Calculated properties

crystal  space group  system  theory  result
Th2Sn3Bi3  R-3m  1 + 1 superlattice  SCAN  density of states within about 0.4 eV of the Fermi energy 0.571 states/eV per atom
Fe₂SbSe  P6̄m2, hexagonal  -  MACE-MPA-0 (machine-learned potential)  C44 53.04 GPa; highest Γ-point phonon frequency of the simulation cell 198.3 cm-1; ν_H 0.282; v_L (polycrystal) 4.022 km s⁻¹; transverse wave speed c_T in a polycrystalline solid 2.216 km s⁻¹; θ_D from the mean sound velocity 289.2 K